Calculated properties

formula, symmetry, case, theory, result
VTa2NbO8, Pmmm, -, r2SCAN, total magnetic moment per atom 0.22 μ_B/atom
YNi9In2, "P4/mbm, #127", -, PBE, formation enthalpy -0.22 eV atom⁻¹
Au4Zn, "R-3m, #166", under biaxial strain of -2.4% in the (0001) plane, PBE, avg. in-plane stress (+ = tension) -5.469 GPa
SnSrHf2O6, "P4/mmm, #123", -, PBEsol, formation enthalpy -2.95 eV atom⁻¹